DFT results

CdZnS2 (space group R3m) was studied in Stillinger-Weber (force field), where its atomic volume equals 22.2 A^3/atom.
Within DFT (LDA), TaWMo2S8 (space group Pmm2) (-1.6% uniaxial strain along [001]) is found to have a near-Fermi-level density of states (DOS, window half-width ≈ 0.4 eV) of 0.228 states/eV per atom.